Computed values

Compound & Symmetry & Functional & Bulk modulus [GPa] \\
\hline
CoCu & Imma & PET-OMat-S (machine-learned potential) & 170 \\